DFT results

Pb2Th5O12 (I4/mmm) by r²SCAN → high-frequency dielectric constant ε_∞ 4.91
TaBi2 (C2/m) by HSE06, intrinsic part, bands filled at 300 K → intrinsic spin Hall conductivity calculated with HSE06 -221 ħ/e S/cm, σ_SH (HSE06, spin ∥ spin current) 410 ħ/e S/cm